Computed values

When ZrMoO5 (Pm) (+1% biaxial strain in the (010) plane, other dimensions held) is calculated with GGA-PBE, the ⟨dNN⟩ is 1.894 angstrom, the shortest Mo–X distance (X in the first shell) is 1.776 angstrom and the maximum distance from Mo to its first-shell neighbors is 2.266 angstrom. When CoAu2Cu (C2/m) (at 3 GPa) is calculated with GGA-PBEsol, the net magnetization is 0.4 Bohr magnetons per atom. When ordered Hf0.5Ti0.5O2 (P21/c) is calculated with PBEsol+U, the mean atomic volume is 11 Å^3/atom. When Cd2SnMgSe4 (Pmm2) is calculated with PBE0@PBE, the calculated Eg is 2.1 eV. We ran GGA-PBEsol on GaNbSe4 (P2/m) (+0.8% biaxial strain in the (100) plane) and found that its calculated Eg is 0.0 eV. When Mg4H7F (Amm2) (-1.5% uniaxial strain along [010]) is calculated with GGA-PBEsol, the calculated smallest valence-to-conduction band gap at the same k-point is 4.522 eV. We ran GGA-PBEsol on tetrataenite (NiFe) (started as Cmmm) and found that its average DOS within approximately ±0.2 eV of the Fermi level is 0.646 states/eV per atom, its ⟨vF⟩ is 4.632 10⁵ m/s, its DOS spin polarization near EF is -41.28 % and its maximum site-projected spin moment is 2.612 μ_B. When Fe0.5Ni0.5 (alloy, Fm-3m) is measured, the ordered moment is 2.54 μB (single crystal, for Fe, 300 K, disordered, neutron scattering). When GaB3N2As2 (Pmm2) (at 6 GPa) is calculated with rVV10, the calculated smallest valence-to-conduction band gap at the same k-point is 0.744 eV. We ran MACE-MPA-0 (machine-learned potential) on an atomically thin sheet of CoBr2 and found that its average two-dimensional elastic modulus E2D is 36.84 N/m. We ran PBE+D3(BJ) on WMoS2Te2 (P-6m2) (-1% uniaxial strain along [0001]) and found that its average Poisson strain is 0.064 %. When Mg7MnAs4 (P-42m) (at 2 GPa) is calculated with GGA-PBE (remark: doubtful), the net magnetization is 0.2 Bohr magnetons per atom. When ordered Be5Zn0.5Cd0.5O6 (P1) (+1% biaxial strain in the (010) plane) is calculated with GGA-PBE (remark: doubtful), the reciprocal of the direction-averaged inverse hole effective mass is 1.691 mₑ.